{"formula": "TiCu2As2", "sg": "P-3m1", "xc": "PBEsol", "bulk modulus B [GPa]": 124}
{"formula": "Ge2BiSbSe5", "sg": "R3m", "xc": "rVV10", "bulk modulus B [GPa]": 36}
{"formula": "hexagonal WC", "sg": "P-6m2", "case": "+0.8% uniaxial strain along [0001]", "xc": "SevenNet-0 (machine-learned potential)", "lowest optical phonon frequency at Γ (imaginary shown as negative) [1/cm]": 393.4}
{"formula": "Mg2Ga3AlO8", "sg": "R3m", "case": "-0.75% biaxial strain in the (0001) plane", "xc": "DD-r²SCANH", "calculated energy gap [eV]": 6.70}
{"formula": "AlCo2Ge2", "sg": "P-3m1", "xc": "PBEsol", "remark": "without LO-TO splitting", "highest-frequency Γ mode without LO–TO splitting [1/cm]": 359}
{"formula": "Sr2SSe", "sg": "R-3m", "xc": "PBEsol", "remark": "without LO-TO splitting", "highest-frequency Γ mode without LO–TO splitting [1/cm]": 208}
{"formula": "CdCN2", "sg": "R-3m", "case": "+0.8% biaxial strain in the (11-20) plane", "xc": "PBEsol", "elastic strain energy [meV atom⁻¹]": 0.956, "half-trace of the in-plane stress tensor (compression negative) [GPa]": 1.521}
{"formula": "RuPt3", "sg": "Pm-3m", "xc": "LDA", "lowest optical phonon frequency at Γ (imaginary shown as negative) [1/cm]": 133.9}
{"formula": "AgZn2GaS4", "sg": "I-42m", "xc": "r2SCAN", "electron band mass [m_e]": 0.19}
{"formula": "Ni2IrSr2", "sg": "Immm", "xc": "BEEF-vdW", "volume per atom [Å3/atom]": 21.6}
{"formula": "AlInTe2", "sg": "R-3m", "xc": "PBEsol", "volume per atom [Å3/atom]": 27.3}
{"formula": "SnZnCu2Se2S2", "sg": "Pmn21", "xc": "r2SCAN", "formation energy from the elements [eV atom⁻¹]": -0.52}